DFT results

Formula; Symmetry; System; Functional; Remark; γ_surf [J m-2]
Al2AsP; Pmc21; (010) surface, 20.4 Å film; PBE+D3(BJ); doubtful: it includes the strain energy of another functional's geometry; 0.93